Computed values

4H-SiC [P63mc], pair made of beryllium at the silicon position and sulfur at the carbon position, 4H polytype, charge +1, spin 1/2, on the hexagonal site of Si and the quasi-cubic site of C, about C1 symmetry, nucleus: C with 4 Si at 1.88 to 1.89 Å, 2.98 Å from the atom with the most spin | DD-PBE0 on HSE06 geometries | ¹³C isotropic hyperfine parameter a_iso 6.69 MHz | b(¹³C) (where A∥ = a + 2b) 5.58 MHz | net spin within the atom's Voronoi cell 0.050 electrons
C [Fd-3m], Hg on C's site, charge -1, spin 1/2, about C3v symmetry, nucleus: C with 4 C at 1.52 to 1.54 Å, 3.67 Å from the atom with the most spin, mean of 3 alike | r2SCAN on HSE06 geometries (remark: in a test radical the isotropic part was over 25% off the all-electron value) | ¹³C isotropic hyperfine parameter a_iso 7.41 MHz | b(¹³C) (where A∥ = a + 2b) 1.28 MHz